DFT results

r2SCAN+U gives AuGe7V16O48 (P1) a ΔE vs. competing phases of 82 meV atom⁻¹. r²SCAN gives Au2Re2TaTi2 (I4/mmm) a ΔE vs. competing phases of -15 meV atom⁻¹. r²SCAN gives Ga10Ni17Ba3 (P-3m1) a ΔE vs. competing phases of 48 meV atom⁻¹ and a N(E_F) of 0.63 per eV per atom. r2SCAN+rVV10 predicts that Ta5Hf2Ge2C6 (P-3m1) (remark: with spin-orbit coupling) has a ΔE vs. competing phases of 31 meV atom⁻¹. r2SCAN+rVV10 gives Si9C9F (P-3m1) a ΔE vs. competing phases of 29 meV atom⁻¹. r2SCAN+rVV10 predicts that Sn3Ir4LaSb9 (R3) has a ΔE vs. competing phases of -18 meV atom⁻¹. r²SCAN gives NbRuAu (Pmma) (remark: with spin-orbit coupling) a ΔE vs. competing phases of 72 meV atom⁻¹. r²SCAN gives Hf2Nb4Ge6Sb5Te (P4mm) a ΔE vs. competing phases of 18 meV atom⁻¹ and a cohesion energy of 4.71 eV per atom. r²SCAN predicts that AuTiB (P-3m1) (remark: with spin-orbit coupling) has a ΔE vs. competing phases of 119 meV atom⁻¹. r2SCAN+rVV10 gives Sn2Os8Ta3Sc3 (Pm-3m) (remark: with spin-orbit coupling) a ΔE vs. competing phases of 54 meV atom⁻¹. r²SCAN gives Zr2Nb2C3As (P63/mmc) a ΔE vs. competing phases of 74 meV atom⁻¹, a cohesion energy of 7.09 eV per atom and a N(E_F) of 0.47 per eV per atom. r²SCAN predicts that Ta2Tl3K8O6F9 (I4mm) has a ΔE vs. competing phases of 27 meV atom⁻¹. r2SCAN+rVV10 gives BiLa7O12 (R-3) a ΔE vs. competing phases of 51 meV atom⁻¹ and a cohesion energy of 6.72 eV per atom. r²SCAN gives Cs4B5C25 (Amm2) a ΔE vs. competing phases of 20 meV atom⁻¹. r²SCAN predicts that Zn20Ge2Si18AsN39 (P1) has a ΔE vs. competing phases of 53 meV atom⁻¹ and a cohesion energy of 4.73 eV per atom. r²SCAN gives CdP2H (P2/c) a ΔE vs. competing phases of 38 meV atom⁻¹.